Simulation summary

Calculations on NbCrS$_4$ (Cmmm, No. 65) with PBEsol yield a total magnetic moment per atom of 0.41 μB per atom.
Calculations on SnZn4O5 (R3m) with PBEsol yield a crystallographic density D$_x$ of 5.949 g/cm³, an average nearest-neighbor distance ⟨d$_{NN}$⟩ of 2.001 Å, a length of lattice vector a of 3.246 Å, a c of 42.23 Å and a Sn-site bond length averaged over the 4 nearest neighbours of 2.300 Å.